We ran PBE0@PBE on Al2PAs (space group F-43m) and found that its calculated bandgap energy is 2.76 eV.

When In2AlN3 (space group P-3m1) is calculated with DFT (r2SCAN), the calculated bandgap energy is 1.66 eV.

We ran HSE06@PBE on a nanosheet of ZrSSe (on the lattice of SnSSe) and found that its calculated bandgap energy is 1.80 eV.

When InF3 (space group Pnma) (on the lattice of BiF3) is calculated with HSE06@PBE, the calculated bandgap energy is 4.91 eV. As measured, unstrained InF3 (R-3c) has a band gap of 8.2 eV.

We ran PBE0@PBE on GaSbO4 (space group P3_121) and found that its calculated bandgap energy is 4.63 eV.

When InAl5N6 (space group P3m1) is calculated with mBJ, the calculated bandgap energy is 2.35 eV.

We ran DFT (PBE) on PbSi5N8 (space group Pm) and found that its calculated bandgap energy is 1.53 eV.

When PdPt3Ge2Si2 (space group Pm) (+2.4% biaxial strain in the (001) plane) is calculated with DFT (PBEsol), the calculated bandgap energy is 0.00 eV.

When TiSe2O6 (space group P2_1/c) is calculated with PBE0+D3(BJ)-ATM, the calculated bandgap energy is 4.70 eV.

We ran DFT (PBE) on AuSn2Sb2 (space group Aea2) (+2% biaxial strain in the (001) plane) and found that its calculated bandgap energy is 0.00 eV.

We ran PBE0@PBE on Bi2AsPO8 (space group C2) and found that its calculated bandgap energy is 5.47 eV.

When In2AgF3 (space group P-3m1) is calculated with DFT (PBEsol), the calculated bandgap energy is 0.34 eV.

We ran PBE0@PBE on Zr2N2O (space group P2_1/m) (+3% biaxial strain in the (001) plane, other dimensions held) and found that its calculated bandgap energy is 3.04 eV.

We ran GW (G₀W₀@PBEsol) on Ba2ZrPbO6 (space group Fm-3m) (-3% biaxial strain in the (001) plane) and found that its calculated bandgap energy is 3.42 eV.

When Ag11CuSn4 (space group Pmm2) (+1.2% biaxial strain in the (001) plane) is calculated with revTPSS, the calculated bandgap energy is 0.00 eV.

When Li2MgMn3O8 (space group R-3m) is calculated with HSEsol, the calculated bandgap energy is 3.32 eV.